Calculated properties

compound, space group, case, theory, volume [Å³/atom]
tetragonal Ag2ZnPbTe4, I-4, -, GAM, 36.7
MgZnTe2, P-4m2, +1.5% biaxial strain in the (100) plane, AM05, 32.2